Simulation summary

## Si dangling bond (backed by three O) with added O near the interface of SiO2 on Si0.75Ge0.25(110) strained to Si, within non-crystalline SiO₂, 4.3 Å from interface no. 2
TASK results
remark: one site in one model; shallow levels aren't counted; a lower structure may be missing
defect charge q stable over the whole Si₀.₇₅Ge₀.₂₅ bandgap: -1 e

## B on Si's site with added H near the interface of pseudomorphic Si0.75Ge0.25 on Si(001), distance from interface 1 into the Si: 7.5 Å
HISS results
remark: one site in one model; shallow levels aren't counted
defect charge q stable over the whole Si₀.₇₅Ge₀.₂₅ bandgap: 0.00 e